DFT results

the surface reaction CH3OH(ads) → CH2OH(ads) + H(ads) on Ru(0001) precovered with 1.9 ethylcyclopentadienyl groups per nm² (1.59 nm² cell) was studied in harmonic transition-state theory on optB88-vdW//rev-vdW-DF2 (remark: the same calculation in rev-vdW-DF2 missed its lab check on clean surfaces' barriers), where its log₁₀ of the forward rate constant k_f (s⁻¹) at 200 °C equals 3.9, its log₁₀ of the forward rate constant k_f (s⁻¹) at 300 °C equals 5.2, its log₁₀ of the forward rate constant k_f (s⁻¹) at 400 °C equals 6.1 and its log10 of the reverse rate constant in s⁻¹ at 300 °C, per site at unit coverages equals 5.1.
the reaction Mo(cyclo[C(CHCH3)CHCHCHCH])(EtCp)* → Mo(EtCp)* + cyclo[C(CHCH3)CHCHCHCH]* on Mo(110) was studied in harmonic transition-state theory on RPBE//rev-vdW-DF2, where its log₁₀ of the forward rate constant k_f (s⁻¹) at 200 °C equals 8.3, its log₁₀ of the forward rate constant k_f (s⁻¹) at 300 °C equals 9.2, its log₁₀ of the forward rate constant k_f (s⁻¹) at 400 °C equals 9.8 and its log10 of the reverse rate constant in s⁻¹ at 300 °C, per site at unit coverages equals 12.6.